Calculated properties

intermetallic Co2Ir2Rh in P4/n, 2:2 superlattice | r²SCAN | net magnetic moment 0.9 μB/atom
barium lithium copper oxide (BaLiCuO2) in Imma, 1:1 superlattice | PBEsol+D3 (remark: doubtful: it includes the strain energy of another functional's geometry) | formation energy -1.7 eV/atom
hafnium zirconium boride (HfZrB4) in P6/mmm, 1:1 superlattice | PBEsol | formation energy -1.1 eV/atom
La2AgAuO4 in P2, 2 + 2 superlattice | r²SCAN | volume 18 Å³/atom
Ge1 S4 Si1 in Pc, 2:2 superlattice | HSE06 | calculated band gap 3.9 eV
Mg2ZnAs2 in P3m1 | WC | onset of strong absorption (10 per μm) 1.746 eV | reflectance at 589 nm 43.94 % | refractive index at 589 nm 4.653 | extinction coefficient at 589 nm 1.117 | refractive index at 193 nm 0.908 | extinction coefficient at 193 nm 2.437
Ru1 Si1 Te4 in Pca21, 2:2 superlattice | PET-OMat-S (machine-learned potential) | shear modulus (Hill average) 31.52 GPa | Young's modulus (Hill average) 81.26 GPa | Poisson's ratio (Hill average) 0.289 | longitudinal speed of sound in a polycrystal 3.843 km/s | transverse speed of sound in a polycrystal 2.093 km/s | elastic Debye temperature 239.0 K
yttrium lutetium niobium oxide (YLuNb2O8) in C2, 1:1 superlattice | MACE-MPA-0+D3(BJ) (machine-learned potential) | formation energy -3.3 eV/atom